r²SCAN+rVV10 predicts that a surface Zr atom (bonded to 6 O, and to Cl of the adsorbate; 0.8 Å below the adsorbate-free surface's top heavy atom; one of 3 alike) beside the adsorbed product of the step SiCl3* → SiCl2* + Cl* (earlier: Si2Cl6 dissociates at its bond to SiCl3; SiCl3 = trichlorosilyl) on bare monoclinic ZrO2(-111) (coverage 0.75 per nm²) (remark: the product may have lower forms) has a length of the shortest zirconium–oxygen bond of 1.96 Å, a maximum bond distance r$_{max}$(Zr–O) of 2.36 Å and a surface–adsorbate Zr–Cl bond length of 3.11 Å.